Task: estimate the HISS result for Ge dangling bond with two Ge and one O back bonds near the Ge(001)/SiO2 interface (0.6 Å into the Ge from interface 1, total charge 0, reaction: Ge• + HCl → Ge-Cl + H) (remark: one path at one site in one model; a route with other bond changes is lower; the released atom ends up bonded, not free; an end point may not be fully relaxed; may include a change elsewhere in the stack; more than one step, with one saddle converged; not checked against measurements).
Answer: saddle-point energy relative to the neutral dangling bond and HCl at infinite separation 2.13 eV